First-principles data

According to AM05, Mg2CuZnO4 in P4mm has an average DOS within approximately ±0.2 eV of the Fermi level of 0.400 states/eV per atom and a largest local magnetic moment (spin contribution) of 0.000 μ_B. At the PBEsol level, MnTi2SnO6 in R3 (+1% biaxial strain in the (0001) plane) shows a unit cell dimension a of 5.407 Å, a length of lattice vector c of 13.58 Å, a density of 5.295 g/cc, an average nearest-neighbor distance of 1.968 Å, a minimum first-shell distance around Ti of 1.863 Å and a maximum distance from Ti to its first-shell neighbors of 2.100 Å. According to r2SCAN, Ni8GeSi7 in Cm (-1.6% biaxial strain in the (001) plane) has a calculated E_g of 0.00 eV. According to PBEsol, Rh2O3(III)-type diindium trioxide (applied [100]–[001] shear of +1.5%) has a lowest zone-centre optic mode frequency (negative when imaginary) of 58.78 cm-1. At the r2SCAN level, HfTi3N2 (hafnium titanium nitride) in Pmn2_1 (+1.2% (001) biaxial strain) shows an atomic volume of 13.2 Å³/atom. At the LAK level, Zr3MoN4 (zirconium molybdenum nitride) in P-6m2 shows an average DOS within approximately ±0.2 eV of the Fermi level of 0.485 states/eV per atom. According to PBE, Ti3P2S3 in P-62m (-1.5% biaxial strain in the (0001) plane) has a unit cell dimension a of 6.691 Å, a length of lattice vector c of 3.423 Å, a density of 3.775 g/cc, an average nearest-neighbor distance of 2.419 Å, a minimum first-shell distance around P of 2.668 Å and a maximum distance from P to its first-shell neighbors of 2.668 Å. At the MACE-MPA-0 (machine-learned potential) level, ScAlCO in P6_3mc shows a lowest zone-centre optic mode frequency (negative when imaginary) of 113.8 cm-1.